Calculations on Ca3SnTe4 (space group Pm-3m) with r2SCAN meta-GGA yield a magnetic moment of 0.0 Bohr magnetons per atom.

Calculations on CuTe3 (space group Im-3m) with r2SCAN+rVV10 yield a magnetic moment of 0.0 Bohr magnetons per atom.

With optB86b-vdW, we obtain for La3TeI7 (space group P3m1) a magnetic moment of 0.0 Bohr magnetons per atom.

Calculations on MgHf3N (space group Pm-3m) with r2SCAN meta-GGA yield a magnetic moment of 0.0 Bohr magnetons per atom.

With r2SCAN+rVV10, we obtain for SiS2 (space group I41/acd) a magnetic moment of 0.0 Bohr magnetons per atom.

With r2SCAN meta-GGA, we obtain for HfTa4MoAs6 (space group P-6m2) (remark: the magnetic order is undecided) a magnetic moment of 0.0 Bohr magnetons per atom.

With r2SCAN meta-GGA, we obtain for Ag5In2O6 (space group P-31m) a magnetic moment of 0.0 Bohr magnetons per atom.

With r2SCAN+rVV10, we obtain for Pb7Sb2F20 (space group Imm2) a magnetic moment of 0.0 Bohr magnetons per atom.

Calculations on PbAs2Te4 (space group P21/m) with r2SCAN+rVV10 yield a magnetic moment of 0.0 Bohr magnetons per atom.

Calculations on YTiTaO6 (yttrium titanium tantalate) (space group P21/c) with r2SCANh yield a magnetic moment of 0.0 Bohr magnetons per atom.

Calculations on Na4NiPdC12 (space group P4/mmm) with HSE06 hybrid DFT yield a magnetic moment of 0.0 Bohr magnetons per atom.

With r2SCAN+U, we obtain for CoTiTa2O8 (space group Cmmm) a magnetic moment of 0.0 Bohr magnetons per atom.

Calculations on chalcopyrite BeSnAs2 with HSE06 hybrid DFT yield a magnetic moment of 0.0 Bohr magnetons per atom.

With r2SCAN+rVV10, we obtain for Cs2Au (space group I4/mmm) a magnetic moment of 0.0 Bohr magnetons per atom.

Calculations on Mn3NbO8 (space group C2/m) with HSE06 hybrid DFT (remark: the magnetic order is undecided) yield a magnetic moment of 0.0 Bohr magnetons per atom.

With r2SCAN+rVV10, we obtain for LiYMg2Cd4Te8 (space group P-3m1) a magnetic moment of 0.0 Bohr magnetons per atom.

Calculations on K3NbO4 (space group P2/c) with r2SCAN+rVV10 yield a magnetic moment of 0.0 Bohr magnetons per atom.

Calculations on HgMo3S6 (space group P6322) with r2SCAN+rVV10 yield a magnetic moment of 0.0 Bohr magnetons per atom.

With r2SCAN+rVV10, we obtain for K3V5O14 (potassium pentavanadate) (space group P-1) a magnetic moment of 0.0 Bohr magnetons per atom.

With GGA-PBEsol, we obtain for Ca10Sc2N7 (space group P-3m1) a magnetic moment of 0.0 Bohr magnetons per atom.

Calculations on Ti5W3C8 (space group R-3m) with r2SCAN meta-GGA yield a magnetic moment of 0.0 Bohr magnetons per atom.

With r2SCAN meta-GGA, we obtain for YIrH6 (space group P3221) a magnetic moment of 0.0 Bohr magnetons per atom.

With r2SCAN+rVV10, we obtain for Na2S3 (space group C2) a magnetic moment of 0.0 Bohr magnetons per atom.

Calculations on NF3 (nitrogen(III) fluoride) (space group R3c) with rev-vdW-DF2 yield a magnetic moment of 0.0 Bohr magnetons per atom.